DFT results

HSE06 on r²SCAN geometries gives ZnTe (F-43m) with I on 6.25% of the Te sites (1.1×10²¹ cm⁻³) (periodic array of neutral dopants, at the undoped r2SCAN+rVV10 lattice, no spin-orbit coupling) (remark: this method missed its lab check) an optical band gap widening of the undoped host with the same number of electrons in the rigid-band model of 0.815 eV, a m*_opt (undoped host, rigid bands, same electron concentration) of 0.276 mₑ and an unscreened free-carrier plasma energy from rigid filling of the undoped host's conduction bands to the same electron concentration of 2.35 eV.